compound; case; functional; remark; standard deviation of the whole ESR pattern from In, Ga and H hyperfine splittings [mT]; standard deviation of the whole ESR pattern from In, Ga and H hyperfine splittings (without the nucleus that adds most) [mT]; participation ratio of the spin (as a share of a cell of about 160 atoms)
amorphous In-Ga-Zn-O (In:Ga:Zn = 1:1:2); "O vacancy with one H 3.1 Å away (charge 0; as H on metal; the missing O was bonded to 2 Ga and 1 Zn; the metals nearest to the vacant site are In at 1.9 Å, Zn at 2.2 Å, Ga at 2.7 Å, In at 3.0 Å and Ga at 3.1 Å)"; r2SCAN; "not checked against measurements; a learned potential made the glass; it may ionize in a larger cell; this form is never the stable one in HSE06"; 412.5; 11.3; 0.043
amorphous In-Ga-Zn-O (In:Ga:Zn = 2:1:2); "O vacancy holding one H (charge 0; as H on metal; the missing O was bonded to 2 Ga and 1 Zn; nearest metals Ga at 1.7 Å, Zn at 1.9 Å, Ga at 2.3 Å, Zn at 3.0 Å and In at 3.4 Å)"; r2SCAN; "not checked against measurements; a learned potential made the glass; it may ionize in a larger cell; this form is never the stable one in HSE06"; 121.8; 36.2; 0.033